Computed values

- CaCuAl (space group #187): AM05 (remark: doubtful: it includes the strain energy of another functional's geometry) ΔEf -0.10 eV per atom
- Sn2Cd2SSe3 (space group #160): MACE-MPA-0 (machine-learned potential) ΔEf -0.45 eV per atom
- Al2Hf2O7 (space group #12): HSE06 ΔEf -3.17 eV per atom
- CdZnGe (space group #63): HSE06 (remark: doubtful: it relaxed to a cell whose proportions differ from the given one's by over 8%) ΔEf 0.18 eV per atom
- Pb3Sn3Se2Te4 (space group #12): HSE06 ΔEf -0.40 eV per atom
- Nb2IrPd (space group #123): RPA@r2SCAN ΔEf -0.47 eV per atom
- Ca6ZrS8 (space group #225): MS-B86bl ΔEf -2.06 eV per atom
- Sr3CuAg2As3 (space group R32): r2SCAN+D3(BJ) ΔEf -0.90 eV per atom
- AlPOSe3 (space group P1): r2SCAN ΔEf -0.97 eV per atom
- Ta2NbAsN2 (space group #38): HSE06 ΔEf -0.87 eV per atom
- WCu5Al4 (space group #123): OFR2 (remark: doubtful: it includes the strain energy of another functional's geometry) ΔEf -0.07 eV per atom
- Sr4CdHgP2As2 (space group #6): SCAN (remark: doubtful: it includes the strain energy of another functional's geometry) ΔEf -0.98 eV per atom